1. AgYAs [P63/mmc, #194]: r²SCAN+rVV10 density of electronic states g(E) within roughly 0.2 eV on either side of the Fermi level 0.549 states/eV per atom
2. Ti3Zr2HfN6 [C2/m, #12]: r2SCAN meta-GGA Hf–neighbour distance averaged over the 6 closest atoms 2.226 Å, Zr–neighbour distance averaged over the 6 closest atoms 2.256 Å
3. Ta4W3Nb2 [P-3m1, #164]: r2SCAN meta-GGA mean atomic volume 17.2 Å³ per atom
4. In2ZnCd3 [P4/mmm, #123]: HSE06 hybrid DFT mean atomic volume 22.6 Å³ per atom
5. Ni5Mn [Cmmm, #65], +2.25% shear strain between [100] and [010]: MEAM (force field) softest optical mode frequency at q = 0 (negative if unstable) 179.9 cm⁻¹
6. Cd2MgO3 [P3m1, #156]: vdW-DF mean atomic volume 16.1 Å³ per atom
7. InKO2 [P63/mmc, #194]: DFT-LDA (remark: doubtful) hole conductivity effective mass (directional harmonic mean) 1.599 m_e
8. Zn4CdSe2Te3 [R3m, #160]: rMS-RPBEl hole conductivity effective mass (directional harmonic mean) 0.215 m_e